First-principles data

compound, case, theory, remark, result
amorphous HfO2 with 6.7 OH/nm², "(cyclopentadienyl)tris(dimethylamido)hafnium adsorbed on a full inhibitor layer of octylphosphonic acid (bound by OctPO3H2 + OH* → PC8H17O3* + H* + H2O; 5.0 per nm²), less one molecule per cell,, A = 1.19 nm² per cell", ωB97M-V//r2SCAN+rVV10, not checked against measurements; one patch of a glass that a learned potential made; the reference layer relaxed to a lower form, energy change on adsorption of the intact molecule (negative if bound) -0.88 eV
"model native oxide of W: a-WO3, 4.1 OH nm⁻²", "(2,4-dimethylpentadienyl)(ethylcyclopentadienyl)ruthenium adsorbed, A = 1.46 nm² per cell", transition-state theory on rev-vdW-DF2//r2SCAN+rVV10, not checked against measurements; one patch of a glass that a learned potential made, Arrhenius desorption activation energy of the intact molecule at 250 °C 0.78 eV; log10 of the first-order rate constant for molecular desorption in s⁻¹ at 150 °C 9.0; log10 of the first-order rate constant for molecular desorption in s⁻¹ at 250 °C 10.8; log10 of the first-order rate constant for molecular desorption in s⁻¹ at 350 °C 12.0; log10 of the first-order rate constant for molecular desorption in s⁻¹ at 450 °C 12.9
amorphous SiO2 with 4.1 OH per nm², "tricarbonyl(trimethylenemethane)ruthenium adsorbed on a full inhibitor layer of (dimethylamino)dimethyl(3,3,3-trifluoropropyl)silane (bound by SiMe2(C2H4CF3)(NMe2) + H* → SiC5H10F3* + C2H7N; 2.1 per nm²), 1.45 nm² cell, gas at 10 Pa", transition-state theory on rev-vdW-DF2//r2SCAN+rVV10, not checked against measurements; one patch of a glass that a learned potential made; the slab has a lower form; with estimated vibrations, "log₁₀ of the equilibrium fractional surface coverage of the undissociated molecule at 250 °C, reactions excluded -9.3"
amorphous Al2O3 with 7.2 OH/nm², "reaction C6H15OSi* + H2 → C6H16OSi + H* at a full inhibitor layer of butyl(dimethylamino)dimethylsilane (bound by SiMe2(nBu)(NMe2) + H* → SiC6H15* + C2H7N; 2.7 per nm²), A = 1.11 nm² per cell", HSE06-D3(BJ)//r2SCAN+rVV10, r2SCAN+rVV10 missed its lab check on layers' densities and losses; one patch of a glass that a learned potential made; the slab has a lower form, barrier height measured from the adsorbed state 1.83 eV; transition-state energy referenced to the reactants at infinite separation 1.75 eV; adsorbed-product state energy with respect to the isolated reactants 1.70 eV; ΔE_rxn (separated reactants → separated products) 2.22 eV; reaction energy for desorption of the gaseous product 0.52 eV
Ru(0001) precovered with one monolayer of H in threefold fcc hollows, "reaction Hf(MeCp)2Me(OMe) → C14H19HfO* + H* (by C-H scission; Hf(MeCp)2Me(OMe) = methoxo(methyl)bis(methylcyclopentadienyl)hafnium), A = 1.01 nm² per cell", optB88-vdW//r2SCAN+rVV10, r2SCAN+rVV10 missed its lab check on barriers; crowded by its periodic images, barrier height measured from the adsorbed state 1.70 eV
"TiN(111), with a full layer of O in the places of the next N, and H on one O in three", "reaction O-H* + Ru(tmm)(CO)3 → O-Ru(CO)3(tmm·H)* (Ru(tmm)(CO)3 = tricarbonyl(trimethylenemethane)ruthenium) at a full inhibitor layer of 3-hexyne (bound by hexyne + H* → C6H11*; 3.1 per nm²), less one molecule per cell,, 1.62 nm² cell", optB88-vdW//r2SCAN+rVV10, "not checked against measurements; from a constrained structure, not a true saddle", "transition-state energy referenced to the reactants at infinite separation 2.52 eV; barrier height measured from the adsorbed state 3.17 eV; ΔETS = ETS(with inhibitor) − ETS(without inhibitor), best site on each surface 1.88 eV"
clean Cu(111) surface, "reaction HfCp(NMe2)3 → Hf(C5H5)(NMe2)2* + NMe2* (HfCp(NMe2)3 = (cyclopentadienyl)tris(dimethylamido)hafnium) at a full inhibitor layer of thiophene (bound by thiophene → C4H3S* + ½ H2; 4.7 per nm²), less one molecule per cell,, A = 1.48 nm² per cell", rev-vdW-DF2//r2SCAN+rVV10, "not checked against measurements; a surface atom is drawn up, over an unknown barrier; the inhibitors move aside, over an unknown barrier", adsorbed-product state energy with respect to the isolated reactants 1.19 eV
"Mo(110)-(2×1)-O (0.5 ML, threefold hollow sites)", "HfCl4 adsorbed on a full inhibitor layer of aniline (bound by aniline → C6H6N* + ½ H2; 3.9 per nm²), less one molecule per cell,, A = 1.82 nm² per cell", rev-vdW-DF2//r2SCAN+rVV10, not checked against measurements; it binds more strongly between the inhibitors, energy change on adsorption of the intact molecule (negative if bound) -0.53 eV